{"compound": "FeRh3Al2", "space_group": "P4/mmm", "system": "-0.8% biaxial strain in the (001) plane", "method": "DFT (LDA)", "net spin moment [μ_B/atom]": 0.65}